Relaxed structures from a DFT study of interstitial H in amorphous In-W oxide (In:W = 5:1)

They can include metastable forms and reference structures, such as a clean host or a free molecule. Learned potentials proposed many of the starting structures, and made any amorphous part.

A periodic cell (HIn50O105W10, charge +1), relaxed in r2SCAN:
166
Lattice="13.1291 0 0 0 13.1291 0 0 0 13.1291" pbc="T T T"
In 9.66 4.652 -0.001
O 10.754 6.649 0.07
In 3.644 9.63 0.402
O 3.301 1.19 0.545
O 0.34 12.1 0.481
In 9.249 11.582 0.961
O 5.374 5.122 1.092
O 5.647 9.449 1.206
W 12.72 3.678 1.289
O 12.897 5.444 1.311
O 12.113 1.484 1.414
O 3.217 11.438 1.381
In 9.89 1.674 1.507
O 6.053 1.922 1.548
O 1.453 3.212 1.48
O 10.811 3.752 1.526
In 12.171 7.448 1.452
O 8.057 0.216 1.741
O 8.203 7.999 1.771
In 7.186 6.077 1.872
O 2.616 8.756 2.23
O 8.062 10.496 2.333
H 9.746 8.333 2.412
O 10.733 11.911 2.439
In 3.347 0.803 2.527
O 10.704 8.561 2.507
W 6.78 9.213 2.506
In 5.511 3.638 2.598
In 12.639 12.921 2.614
O 2.292 5.92 2.652
O 7.61 4.331 2.897
In 1.94 10.941 2.886
O 5.174 12.855 2.885
W 6.726 0.57 2.952
O 6.182 7.468 3.113
O 0.231 7.904 3.069
O 1.614 13.055 3.132
O 12.961 3.542 3.331
O 3.675 2.663 3.388
W 1.998 7.504 3.434
In 1.949 3.893 3.497
O 9.677 1.962 3.572
O 13.072 11.008 3.584
In 11.097 10.233 3.675
O 5.986 10.041 3.927
O 6.554 2.036 4.001
O 4.957 4.861 4.114
O 7.565 12.739 4.332
In 11.506 2.688 4.498
O 11.769 0.533 4.648
O 3.493 7.486 4.61
O 2.121 9.739 4.619
In 8.199 3.31 4.679
O 8.273 8.713 4.719
In 5.471 6.717 4.912
O 9.671 11.123 5.048
In 9.649 0.165 5.12
O 1.146 6.838 5.112
In 7.521 10.777 5.133
O 10.379 6.935 5.174
O 7.675 6.109 5.443
O 10.101 4.05 5.496
O 11.937 9.296 5.527
In 4.505 3.445 5.59
O 2.421 4.045 5.564
In 0.555 10.568 5.713
In 12.41 7.279 5.921
W 8.855 7.517 5.892
In 3.703 9.417 5.906
O 4.149 1.298 6.004
O 1.671 12.538 6.007
O 8.769 1.773 6.061
O 4.052 11.542 6.148
O 12.674 2.542 6.249
O 5.491 8.498 6.181
O 6.484 3.393 6.347
In 13.037 0.523 6.487
In 2.691 6.142 6.491
O 12.221 5.24 6.581
O 4.745 5.591 6.63
O 12.34 11.702 6.781
W 3.3 13.072 6.787
In 10.566 10.606 6.922
O 9.576 8.729 7.146
O 7.298 10.558 7.139
W 10.623 4.662 7.194
O 2.683 8.111 7.236
In 1.091 3.4 7.284
In 6.794 5.308 7.316
O 9.652 12.603 7.386
O 1.879 1.383 7.597
O 7.671 7.309 7.594
In 7.532 2.058 7.691
O 1.239 10.191 7.748
O 8.579 4.174 7.8
O 10.124 6.274 7.784
O 0.062 7.705 7.891
O 1.623 5.21 7.959
In 6.333 8.931 7.992
O 6.746 0.282 8.321
O 11.105 3.552 8.504
O 3.813 12.846 8.491
O 12.497 0.45 8.604
W 1.423 8.554 8.697
In 8.003 11.81 8.653
O 11.062 10.339 8.906
In 10.499 0.723 8.969
In 12.869 11.34 9.019
In 9.242 7.876 9.145
O 6.064 5.121 9.215
O 5.594 2.434 9.338
O 3.271 9.439 9.344
O 8.859 2.02 9.489
In 1.191 1.086 9.638
O 0.704 3.128 9.569
O 3.448 4.08 9.665
O 2.204 7.179 9.809
O 8.265 9.783 9.831
O 6.171 11.233 9.844
O 1.409 12.184 9.848
In 8.679 4.147 9.922
O 5.941 8.298 9.874
In 5.597 0.319 10.081
In 1.644 5.134 10.075
O 0.486 9.3 10.129
In 3.255 11.275 10.131
W 5.111 3.913 10.234
O 8.529 6.235 10.153
O 9.351 12.449 10.214
In 12.028 3.503 10.603
O 12.79 5.546 10.568
In 4.003 7.951 10.673
O 10.415 8.296 10.844
In 10.212 10.547 10.839
O 11.236 1.496 10.949
O 10.254 4.3 11.227
W 6.685 10.006 11.206
O 12.071 11.588 11.212
O 3.963 12.855 11.22
O 6.963 4.03 11.28
O 4.848 5.944 11.271
In 6.866 6.382 11.282
In 12.031 7.171 11.432
In 9.014 1.053 11.505
O 6.937 0.882 11.593
O 1.209 1.143 11.804
O 4.949 9.864 11.756
O 4.616 3.158 11.934
O 7.353 8.38 11.986
O 2.322 10.612 12.082
O 2.233 4.731 12.175
In 0.269 10.318 12.199
O 7.457 11.074 12.35
In 12.245 0.334 12.453
In 2.383 2.737 12.672
O 12.763 3.348 12.664
O 3.406 7.758 12.701
In 6.543 2.526 12.768
In 2.431 12.647 12.807
In 9.197 8.076 12.938
O 12.918 8.425 12.884
O 9.95 10.043 12.887
O 10.113 0.127 13.091
O 8.722 2.645 13.122
In 3.776 5.767 13.094
O 8.07 5.985 13.105

A periodic cell (HIn50O105W10, charge +1), relaxed in HSE06:
166
Lattice="13.1291 0 0 0 13.1291 0 0 0 13.1291" pbc="T T T"
O 8.082 5.953 0.012
O 10.743 6.674 0.069
In 3.633 9.598 0.384
O 3.275 1.179 0.549
O 0.336 12.115 0.465
In 9.283 11.584 0.962
O 5.367 5.174 1.129
O 5.625 9.406 1.226
W 12.719 3.675 1.288
O 12.877 5.433 1.311
O 12.114 1.484 1.425
In 12.178 7.448 1.446
O 3.198 11.382 1.364
In 9.899 1.683 1.5
O 6.068 1.952 1.55
O 1.435 3.208 1.482
O 10.812 3.75 1.517
O 8.055 0.225 1.741
O 8.209 7.993 1.767
In 7.2 6.078 1.901
O 2.598 8.715 2.234
O 8.056 10.484 2.261
H 9.775 8.342 2.422
O 10.757 11.896 2.436
In 3.344 0.835 2.53
O 10.724 8.588 2.492
W 6.789 9.211 2.49
In 5.515 3.656 2.592
In 12.656 12.915 2.591
O 2.276 5.899 2.691
W 6.73 0.568 2.942
O 7.616 4.335 2.91
In 1.957 10.94 2.895
O 5.169 12.886 2.852
O 6.231 7.476 3.145
O 0.227 7.858 3.075
O 1.633 13.047 3.104
O 12.959 3.541 3.33
O 3.668 2.69 3.366
W 1.993 7.484 3.441
In 1.935 3.887 3.508
O 9.696 1.962 3.558
O 13.087 11.019 3.576
In 11.12 10.24 3.682
O 6.038 10.054 3.906
O 6.57 2.022 3.987
O 5.009 4.853 4.134
O 7.559 12.724 4.305
In 11.52 2.678 4.494
O 3.484 7.484 4.606
O 2.114 9.755 4.621
O 11.759 0.539 4.659
In 8.21 3.289 4.655
O 8.292 8.716 4.781
In 5.463 6.731 4.914
O 9.682 11.134 5.045
In 9.654 0.162 5.105
O 1.154 6.852 5.134
In 7.538 10.776 5.141
O 10.395 6.972 5.171
O 10.11 4.018 5.496
O 7.705 6.117 5.474
O 11.949 9.317 5.523
In 4.515 3.461 5.598
O 2.44 4.043 5.562
In 0.556 10.592 5.712
In 12.422 7.304 5.911
W 8.88 7.511 5.928
In 3.674 9.425 5.914
O 4.121 1.304 6.013
O 8.756 1.753 6.029
O 1.645 12.57 6.017
O 4.003 11.558 6.135
O 12.704 2.55 6.236
O 5.465 8.526 6.157
O 6.477 3.379 6.361
In 13.014 0.531 6.493
In 2.695 6.151 6.51
O 12.182 5.284 6.589
O 4.752 5.614 6.622
O 12.335 11.708 6.779
W 3.279 13.082 6.791
In 10.566 10.61 6.925
O 7.272 10.589 7.135
W 10.602 4.678 7.169
O 2.7 8.116 7.248
O 9.576 8.741 7.181
In 1.12 3.384 7.283
In 6.799 5.302 7.313
O 9.64 12.594 7.397
O 1.881 1.388 7.624
O 7.644 7.329 7.598
In 7.561 2.049 7.67
O 10.015 6.278 7.693
O 1.236 10.183 7.738
O 8.566 4.141 7.798
O 0.088 7.71 7.883
O 1.642 5.186 7.958
In 6.323 8.943 7.95
O 6.765 0.314 8.362
O 11.095 3.628 8.504
O 3.8 12.826 8.474
O 12.48 0.461 8.595
W 1.427 8.559 8.703
In 7.992 11.817 8.656
O 11.072 10.382 8.904
In 10.493 0.677 8.99
In 12.877 11.341 9.003
O 6.054 5.028 9.184
In 9.183 7.875 9.161
O 5.495 2.378 9.432
O 3.238 9.45 9.366
O 8.886 2.008 9.489
In 1.159 1.1 9.644
O 0.685 3.136 9.574
O 3.443 4.104 9.723
O 2.215 7.179 9.791
O 5.92 8.363 9.831
O 8.27 9.788 9.823
O 1.389 12.204 9.829
In 8.682 4.125 9.911
O 6.193 11.251 9.866
In 5.61 0.296 10.118
In 1.631 5.143 10.077
O 8.495 6.205 10.123
O 0.488 9.292 10.117
In 3.215 11.289 10.121
O 9.346 12.44 10.226
W 5.102 3.898 10.26
In 12.021 3.513 10.605
O 12.794 5.556 10.602
In 4.018 7.952 10.653
O 10.409 8.287 10.815
In 10.215 10.537 10.823
O 11.249 1.491 10.953
O 10.247 4.3 11.222
W 6.68 9.982 11.184
O 12.07 11.576 11.218
O 3.962 12.826 11.221
O 6.976 4.011 11.273
O 4.895 5.962 11.255
In 6.909 6.326 11.349
In 12.009 7.177 11.435
In 9.024 1.048 11.509
O 6.957 0.875 11.61
O 1.222 1.148 11.797
O 4.965 9.832 11.766
O 7.378 8.346 11.943
O 4.638 3.206 11.994
O 2.306 10.616 12.075
O 2.249 4.721 12.185
In 0.266 10.319 12.195
O 7.439 11.02 12.34
In 12.247 0.326 12.442
In 2.379 2.735 12.681
O 12.745 3.351 12.673
O 3.41 7.74 12.671
In 6.561 2.513 12.768
In 2.437 12.635 12.814
O 12.897 8.435 12.877
O 9.943 10.053 12.864
In 9.192 8.102 12.953
O 10.12 0.132 13.098
O 8.739 2.639 13.114
In 9.677 4.647 13.124
In 3.808 5.754 13.055

A periodic cell (In50O105W10), relaxed in r2SCAN:
165
Lattice="13.1291 0 0 0 13.1291 0 0 0 13.1291" pbc="T T T"
O 8.071 5.903 0.136
O 10.748 6.703 0.086
In 9.374 8.333 0.333
In 3.565 9.51 0.372
O 3.258 1.156 0.547
O 0.329 12.027 0.488
In 9.155 11.684 0.957
O 5.36 5.146 1.174
O 12.976 5.508 1.23
W 12.784 3.751 1.26
O 5.486 9.409 1.312
O 3.184 11.338 1.349
O 12.169 1.48 1.356
In 9.971 1.739 1.43
O 1.485 3.229 1.501
O 10.883 3.806 1.485
In 12.26 7.531 1.481
O 5.962 1.95 1.551
O 7.988 0.295 1.67
O 8.008 7.984 1.85
In 7.147 6.07 1.993
O 2.275 8.697 2.119
O 10.735 8.761 2.116
O 7.941 10.498 2.238
In 3.278 0.803 2.535
W 6.673 9.225 2.572
O 10.517 12.126 2.627
In 12.609 12.952 2.618
In 5.452 3.645 2.653
O 2.288 5.864 2.734
In 1.814 10.882 2.776
O 5.101 12.854 2.845
W 6.653 0.573 2.896
O 7.552 4.296 2.954
O 1.577 13.002 3.114
O 6.093 7.48 3.198
O 12.977 3.61 3.314
O 0.1 7.682 3.327
O 3.642 2.633 3.436
O 9.743 2.018 3.46
W 1.982 7.454 3.475
O 12.957 10.995 3.5
In 1.949 3.88 3.593
In 10.984 10.158 3.574
O 6.528 2.001 3.995
O 5.921 10.094 4.006
O 4.903 4.842 4.198
O 7.543 12.7 4.206
In 11.541 2.767 4.525
O 3.557 7.618 4.452
In 9.719 0.103 4.606
O 11.843 0.607 4.58
O 2.078 9.747 4.564
In 8.254 3.258 4.65
O 8.2 8.79 4.684
In 5.432 6.706 4.983
O 9.632 11.112 5.034
O 1.302 6.801 5.201
O 10.295 6.979 5.179
In 7.466 10.838 5.197
O 7.62 6.17 5.413
O 10.118 4.045 5.471
O 11.893 9.306 5.471
In 0.516 10.576 5.643
In 4.573 3.395 5.668
O 2.485 4.005 5.668
In 12.452 7.299 5.722
In 3.714 9.447 5.825
O 8.875 1.598 5.877
W 8.783 7.599 5.858
O 1.684 12.558 5.999
O 4.21 1.288 6.072
O 4.063 11.552 6.074
O 12.81 2.54 6.19
O 5.47 8.479 6.227
O 6.625 3.349 6.306
O 12.203 5.301 6.348
In 13.045 0.524 6.456
In 2.722 6.07 6.633
O 4.792 5.551 6.731
O 12.331 11.716 6.728
W 3.32 13.048 6.799
In 10.528 10.661 6.908
O 9.491 8.787 7.129
W 10.684 4.744 7.191
O 2.771 8.091 7.19
O 7.184 10.612 7.189
In 6.887 5.276 7.292
In 1.145 3.338 7.359
O 9.586 12.548 7.516
In 7.752 1.953 7.556
O 7.679 7.288 7.596
O 1.323 10.2 7.647
O 1.952 1.355 7.651
O 8.773 4.232 7.692
O 0.133 7.733 7.772
O 10.319 6.331 7.92
O 1.513 5.195 8.005
In 6.309 8.929 8.029
O 6.75 0.4 8.425
O 11.318 3.634 8.425
O 3.833 12.714 8.476
O 12.544 0.448 8.58
W 1.474 8.555 8.611
In 7.96 11.834 8.717
O 11.096 10.388 8.867
In 10.543 0.604 9.011
O 6.391 4.346 9.042
In 12.93 11.308 8.962
In 9.258 7.868 9.155
O 3.396 9.41 9.275
O 8.941 2.051 9.411
O 0.8 3.102 9.647
O 3.626 4.522 9.627
In 1.224 1.044 9.664
O 4.91 2.192 9.72
O 2.232 7.204 9.762
O 1.444 12.149 9.835
In 8.588 4.142 9.87
O 6.054 8.316 9.934
O 8.293 9.813 9.859
O 6.208 11.256 9.938
O 0.556 9.355 10.023
In 1.637 5.169 10.111
O 8.414 6.218 10.072
In 3.273 11.213 10.121
In 5.611 0.255 10.207
W 5.109 3.852 10.304
O 9.335 12.468 10.302
In 12.029 3.509 10.569
O 12.78 5.536 10.59
In 4.08 7.92 10.634
O 10.515 8.355 10.735
In 10.24 10.543 10.809
O 11.262 1.503 10.934
O 10.221 4.313 11.155
O 5.064 5.983 11.181
O 12.103 11.608 11.17
W 6.763 9.982 11.288
O 3.959 12.743 11.285
O 6.936 4.025 11.351
In 9.04 1.115 11.495
In 7.038 6.463 11.52
In 11.966 7.14 11.451
O 6.967 0.958 11.639
O 1.202 1.08 11.823
O 5.027 9.775 11.811
O 2.319 10.527 12.045
O 4.577 3.355 12.106
O 7.586 8.456 12.108
In 0.259 10.291 12.145
O 2.212 4.713 12.156
In 12.269 0.312 12.448
O 7.445 11.121 12.428
O 12.81 3.366 12.641
O 3.46 7.64 12.645
In 2.334 2.711 12.682
In 6.579 2.588 12.842
O 12.977 8.391 12.83
In 2.44 12.573 12.818
O 10.003 10.221 12.879
In 3.896 5.628 12.953
O 10.135 0.168 13.091
O 8.77 2.698 13.102
In 9.723 4.718 13.088

A periodic cell (In50O105W10), relaxed in HSE06:
165
Lattice="13.1291 0 0 0 13.1291 0 0 0 13.1291" pbc="T T T"
O 10.712 6.729 0.07
O 8.029 5.826 0.151
In 9.364 8.364 0.369
In 3.583 9.514 0.357
O 3.241 1.158 0.543
O 0.336 12.059 0.472
In 9.186 11.68 0.962
O 5.312 5.176 1.219
O 12.936 5.499 1.243
W 12.771 3.748 1.257
O 5.488 9.383 1.331
O 3.169 11.319 1.33
O 12.172 1.486 1.369
In 9.984 1.742 1.418
O 5.988 1.958 1.549
O 1.462 3.238 1.49
O 10.872 3.801 1.477
In 12.242 7.53 1.462
O 7.98 0.267 1.662
O 8.009 7.94 1.851
In 7.129 6.046 2.005
O 10.75 8.777 2.118
O 2.382 8.683 2.159
O 7.971 10.442 2.183
In 3.285 0.824 2.526
In 5.448 3.639 2.647
W 6.692 9.206 2.561
O 10.54 12.107 2.627
In 12.636 12.947 2.6
O 2.274 5.867 2.749
In 1.861 10.892 2.803
O 5.096 12.863 2.814
W 6.655 0.55 2.881
O 7.547 4.284 2.968
O 1.603 13.002 3.099
O 6.125 7.478 3.226
O 12.972 3.603 3.312
O 0.146 7.72 3.253
O 9.749 2.002 3.443
O 3.628 2.656 3.393
W 1.985 7.456 3.472
O 12.99 11.004 3.483
In 1.94 3.886 3.574
In 11.028 10.154 3.582
O 6.53 1.962 3.98
O 5.995 10.093 3.986
O 4.96 4.831 4.21
O 7.542 12.667 4.171
In 11.548 2.733 4.496
O 3.521 7.566 4.521
In 9.723 0.091 4.564
O 11.848 0.604 4.566
In 8.224 3.215 4.639
O 2.084 9.765 4.577
O 8.22 8.757 4.792
In 5.441 6.716 4.993
O 9.654 11.115 5.032
O 10.35 7.04 5.122
O 1.25 6.824 5.196
In 7.505 10.819 5.208
O 10.114 3.991 5.467
O 7.684 6.151 5.467
O 11.925 9.322 5.464
O 2.479 4.016 5.636
In 0.52 10.598 5.647
In 4.57 3.425 5.683
O 8.854 1.564 5.845
In 12.445 7.323 5.78
W 8.857 7.562 5.919
In 3.674 9.448 5.867
O 1.655 12.589 6.01
O 4.166 1.308 6.059
O 4.012 11.568 6.078
O 12.768 2.553 6.208
O 5.431 8.5 6.223
O 6.609 3.325 6.316
O 12.165 5.329 6.415
In 13.018 0.538 6.462
In 2.712 6.095 6.593
O 4.784 5.56 6.713
O 12.324 11.73 6.71
W 3.294 13.07 6.792
In 10.527 10.682 6.918
W 10.632 4.717 7.139
O 2.75 8.094 7.213
O 9.528 8.798 7.169
O 7.184 10.622 7.19
In 1.143 3.35 7.333
In 6.893 5.262 7.285
O 9.573 12.543 7.542
In 7.783 1.933 7.553
O 7.649 7.315 7.617
O 1.301 10.187 7.648
O 1.933 1.38 7.652
O 8.72 4.131 7.713
O 10.075 6.327 7.678
O 0.129 7.73 7.819
O 1.571 5.179 7.993
In 6.31 8.934 7.999
O 6.772 0.402 8.441
O 11.249 3.718 8.453
O 3.812 12.741 8.455
O 12.525 0.454 8.572
W 1.471 8.553 8.639
In 7.956 11.83 8.728
O 11.111 10.461 8.869
In 12.948 11.315 8.95
In 10.54 0.561 9.043
O 6.341 4.497 9.077
In 9.207 7.875 9.164
O 3.358 9.424 9.303
O 8.961 2.02 9.438
O 0.755 3.121 9.623
In 1.186 1.073 9.653
O 5.012 2.225 9.723
O 3.601 4.479 9.706
O 2.235 7.205 9.766
O 1.434 12.183 9.813
In 8.601 4.118 9.874
O 6.033 8.352 9.905
O 8.3 9.808 9.867
O 0.569 9.364 10.028
O 6.229 11.262 9.959
In 1.623 5.171 10.105
O 8.464 6.2 10.098
In 3.244 11.24 10.106
In 5.628 0.258 10.216
W 5.128 3.876 10.322
O 9.338 12.448 10.323
In 12.018 3.516 10.575
O 12.78 5.546 10.613
In 4.088 7.932 10.632
O 10.563 8.361 10.641
In 10.257 10.531 10.801
O 11.284 1.492 10.942
O 10.216 4.292 11.174
O 5.092 5.998 11.207
O 12.112 11.596 11.188
O 6.965 3.987 11.332
W 6.771 9.967 11.28
O 3.967 12.741 11.267
In 9.045 1.096 11.503
In 7.069 6.439 11.526
In 11.945 7.147 11.451
O 6.98 0.927 11.653
O 1.219 1.106 11.803
O 5.049 9.756 11.823
O 2.317 10.549 12.041
O 4.615 3.365 12.121
O 7.601 8.432 12.087
O 2.231 4.706 12.159
In 0.269 10.297 12.151
In 12.277 0.307 12.438
O 7.442 11.081 12.425
O 3.454 7.65 12.628
In 2.341 2.719 12.685
O 12.789 3.38 12.65
In 6.594 2.56 12.829
O 12.95 8.405 12.822
In 2.448 12.581 12.809
In 3.9 5.644 12.947
O 9.996 10.216 12.865
O 10.148 0.165 13.101
O 8.778 2.673 13.098
In 9.712 4.711 13.091

A periodic cell (HIn50O105W10, charge +1), relaxed in r2SCAN:
166
Lattice="13.1291 0 0 0 13.1291 0 0 0 13.1291" pbc="T T T"
O 8.172 5.97 0.036
O 10.802 6.65 0.081
In 3.634 9.543 0.394
O 3.281 1.17 0.547
O 0.327 12.087 0.484
In 9.265 11.603 0.95
O 5.479 5.143 1.07
O 5.647 9.436 1.198
W 12.746 3.679 1.307
O 12.934 5.441 1.329
O 12.134 1.482 1.415
O 3.231 11.369 1.386
In 9.915 1.685 1.527
O 1.47 3.204 1.493
In 12.212 7.444 1.467
O 6.025 1.952 1.572
O 10.838 3.76 1.564
O 8.062 0.26 1.734
O 8.23 8.017 1.775
In 7.258 6.095 1.929
O 2.604 8.714 2.228
O 8.055 10.52 2.289
H 9.767 8.341 2.423
O 10.74 11.921 2.443
In 3.362 0.821 2.533
O 10.726 8.564 2.512
W 6.782 9.229 2.499
In 5.535 3.682 2.623
In 12.654 12.927 2.631
O 2.289 5.888 2.728
O 7.633 4.338 2.924
In 1.956 10.92 2.902
O 5.186 12.875 2.89
W 6.74 0.59 2.961
O 6.199 7.487 3.118
O 0.232 7.877 3.115
O 1.637 13.041 3.122
O 12.991 3.533 3.341
O 3.696 2.664 3.425
In 1.962 3.883 3.547
W 2.009 7.484 3.472
O 9.704 1.962 3.59
O 13.082 11.009 3.604
In 11.105 10.243 3.682
O 5.989 10.078 3.905
O 6.584 2.054 4.002
O 4.933 4.884 4.137
O 7.588 12.761 4.329
In 11.535 2.725 4.545
O 3.522 7.499 4.631
O 8.296 8.768 4.631
O 2.125 9.724 4.636
O 11.788 0.543 4.657
In 8.264 3.336 4.703
In 5.481 6.731 4.931
In 9.677 0.185 5.116
In 7.526 10.808 5.108
O 9.685 11.141 5.052
O 1.181 6.851 5.156
O 10.322 6.881 5.275
O 7.624 6.162 5.393
O 10.153 4.061 5.502
O 11.923 9.275 5.537
In 4.551 3.414 5.588
O 2.484 4.042 5.612
In 0.554 10.539 5.732
W 8.79 7.564 5.841
In 12.415 7.263 5.928
In 3.717 9.409 5.924
O 1.699 12.514 6.027
O 4.201 1.294 6.103
O 8.789 1.77 6.089
O 4.089 11.535 6.12
O 12.802 2.51 6.208
O 5.544 8.543 6.172
O 6.569 3.452 6.251
In 13.064 0.497 6.487
O 12.234 5.235 6.481
In 2.715 6.129 6.54
O 4.799 5.627 6.705
O 12.336 11.685 6.789
W 3.326 13.033 6.82
In 10.544 10.599 6.934
O 9.513 8.731 7.131
O 7.311 10.652 7.122
In 1.153 3.361 7.312
W 10.668 4.705 7.254
O 2.703 8.104 7.254
In 6.81 5.318 7.363
O 9.66 12.617 7.397
O 1.917 1.348 7.645
O 7.677 7.289 7.553
In 7.52 2.135 7.668
O 8.735 4.315 7.689
O 1.238 10.19 7.775
O 0.085 7.692 7.885
O 1.576 5.205 7.963
In 6.403 8.999 7.973
O 10.406 6.282 8.074
O 6.683 0.439 8.433
O 11.218 3.501 8.451
O 3.769 12.696 8.514
O 12.511 0.447 8.608
In 7.97 11.934 8.632
W 1.42 8.544 8.717
In 10.515 0.767 8.949
O 6.391 3.99 8.942
O 11.058 10.302 8.908
In 12.85 11.333 9.026
In 9.235 7.81 9.149
O 8.869 2.067 9.443
O 3.256 9.412 9.352
O 3.63 4.445 9.546
O 0.772 3.122 9.626
In 1.21 1.061 9.663
O 4.738 2.077 9.781
O 2.202 7.179 9.825
O 5.961 8.38 9.829
O 8.277 9.759 9.806
O 6.23 11.262 9.845
In 8.594 4.138 9.879
O 8.212 6.184 9.945
O 1.364 12.156 9.929
In 1.652 5.138 10.073
O 0.443 9.264 10.141
In 5.588 0.202 10.241
In 3.192 11.218 10.177
O 9.34 12.489 10.2
W 5.059 3.74 10.278
In 12.024 3.535 10.584
O 12.801 5.551 10.58
In 4.057 7.919 10.621
In 10.17 10.551 10.811
O 11.224 1.533 10.943
O 10.356 8.233 10.875
O 10.217 4.385 11.143
O 4.98 5.935 11.08
W 6.712 9.974 11.187
O 12.031 11.594 11.208
O 6.897 4.03 11.329
O 3.956 12.699 11.339
In 12.057 7.199 11.412
In 9.034 1.086 11.502
In 6.933 6.329 11.497
O 6.959 0.952 11.636
O 4.984 9.848 11.748
O 1.189 1.115 11.826
O 7.399 8.36 11.996
O 4.571 3.33 12.098
O 2.224 4.713 12.141
O 2.288 10.521 12.119
In 0.227 10.327 12.206
O 7.497 11.049 12.326
In 12.247 0.342 12.451
In 2.333 2.714 12.688
O 12.74 3.362 12.671
O 3.559 7.658 12.666
In 6.579 2.58 12.843
In 3.909 5.628 12.936
O 12.923 8.427 12.893
O 9.997 10.069 12.876
In 2.421 12.586 12.863
In 9.259 8.111 12.973
O 10.123 0.15 13.091
O 8.772 2.679 13.122
In 9.769 4.648 13.11

A periodic cell (HIn50O105W10, charge +1), relaxed in HSE06:
166
Lattice="13.1291 0 0 0 13.1291 0 0 0 13.1291" pbc="T T T"
O 8.162 5.947 0.062
O 10.782 6.668 0.074
In 3.627 9.526 0.381
O 3.257 1.162 0.548
O 0.33 12.097 0.468
In 9.298 11.602 0.961
O 5.446 5.189 1.107
O 5.63 9.411 1.221
W 12.737 3.676 1.302
O 12.909 5.43 1.326
O 12.133 1.479 1.422
O 3.205 11.326 1.372
In 9.925 1.693 1.52
O 1.45 3.202 1.49
O 10.833 3.758 1.542
In 12.206 7.441 1.456
O 6.043 1.975 1.573
O 8.061 0.265 1.742
O 8.23 8.014 1.77
In 7.255 6.098 1.943
O 2.618 8.678 2.241
O 8.05 10.511 2.236
H 9.788 8.347 2.427
O 10.766 11.902 2.445
In 3.356 0.848 2.532
O 10.742 8.578 2.509
W 6.792 9.229 2.488
In 5.535 3.696 2.613
In 12.665 12.925 2.619
O 2.277 5.877 2.752
O 7.628 4.35 2.941
In 1.971 10.927 2.916
O 5.18 12.907 2.864
W 6.741 0.591 2.954
O 6.231 7.497 3.138
O 0.242 7.854 3.09
O 1.65 13.038 3.1
O 12.981 3.529 3.334
O 3.684 2.688 3.397
In 1.945 3.878 3.547
W 2.005 7.472 3.472
O 9.719 1.966 3.576
O 13.096 11.018 3.602
In 11.13 10.241 3.69
O 6.036 10.084 3.895
O 6.599 2.043 3.992
O 4.978 4.87 4.153
O 7.581 12.75 4.309
In 11.538 2.726 4.546
O 3.508 7.491 4.636
O 2.126 9.742 4.638
O 11.778 0.552 4.66
In 8.269 3.32 4.686
O 8.311 8.773 4.672
In 5.47 6.739 4.923
O 9.695 11.15 5.049
In 9.68 0.182 5.09
In 7.539 10.815 5.119
O 1.174 6.87 5.162
O 10.319 6.902 5.283
O 7.625 6.185 5.417
O 10.147 4.045 5.505
O 11.936 9.279 5.533
In 4.551 3.429 5.595
O 2.488 4.041 5.598
In 0.555 10.55 5.732
In 12.42 7.274 5.939
W 8.799 7.57 5.868
In 3.697 9.41 5.934
O 1.672 12.54 6.04
O 4.165 1.298 6.092
O 8.786 1.751 6.055
O 4.04 11.546 6.122
O 12.815 2.51 6.199
O 5.516 8.547 6.168
O 6.559 3.418 6.282
In 13.038 0.501 6.487
O 12.207 5.256 6.481
In 2.711 6.139 6.541
O 4.793 5.628 6.686
O 12.332 11.685 6.779
W 3.302 13.048 6.82
In 10.543 10.608 6.934
O 7.296 10.65 7.122
W 10.652 4.715 7.243
O 9.511 8.743 7.15
In 1.167 3.353 7.3
In 6.807 5.309 7.333
O 2.714 8.107 7.266
O 9.643 12.605 7.409
In 7.557 2.101 7.65
O 7.676 7.289 7.572
O 1.913 1.359 7.662
O 8.723 4.295 7.69
O 1.226 10.173 7.765
O 0.106 7.686 7.89
In 6.401 8.986 7.949
O 1.612 5.177 7.961
O 10.354 6.287 8.036
O 6.714 0.433 8.449
O 11.214 3.549 8.447
O 3.764 12.711 8.498
O 12.489 0.448 8.594
In 7.965 11.914 8.64
W 1.425 8.542 8.725
O 11.063 10.339 8.903
In 10.501 0.722 8.968
O 6.372 4.136 8.988
In 12.858 11.328 9.011
In 9.221 7.814 9.165
O 8.883 2.063 9.435
O 3.227 9.422 9.377
O 0.742 3.127 9.625
O 3.607 4.406 9.621
In 1.169 1.074 9.659
O 4.853 2.103 9.791
O 2.213 7.17 9.808
O 5.937 8.405 9.801
O 8.28 9.757 9.807
In 8.592 4.138 9.868
O 6.238 11.263 9.858
O 1.353 12.175 9.89
O 8.273 6.186 10.004
In 1.639 5.136 10.075
O 0.454 9.254 10.132
In 3.167 11.239 10.159
O 9.337 12.478 10.211
In 5.609 0.197 10.253
W 5.078 3.764 10.305
In 12.016 3.535 10.587
O 12.801 5.554 10.609
In 4.058 7.923 10.616
In 10.18 10.546 10.805
O 11.232 1.515 10.944
O 10.376 8.249 10.856
O 10.207 4.342 11.15
O 5.002 5.944 11.101
W 6.706 9.957 11.175
O 12.04 11.577 11.214
O 6.922 4.011 11.344
O 3.959 12.693 11.322
In 12.041 7.198 11.421
In 9.049 1.082 11.508
In 6.955 6.304 11.512
O 6.984 0.924 11.646
O 1.195 1.119 11.813
O 4.996 9.817 11.757
O 7.409 8.34 11.97
O 4.602 3.334 12.116
O 2.243 4.696 12.145
O 2.282 10.536 12.108
In 0.233 10.324 12.207
O 7.469 11.015 12.316
In 12.252 0.33 12.444
O 3.534 7.656 12.645
In 2.327 2.71 12.693
O 12.728 3.36 12.678
In 6.593 2.547 12.834
In 3.911 5.636 12.931
O 12.905 8.434 12.887
O 9.974 10.076 12.861
In 2.431 12.579 12.861
In 9.246 8.125 12.973
O 10.131 0.149 13.101
O 8.781 2.661 13.121
In 9.757 4.644 13.101
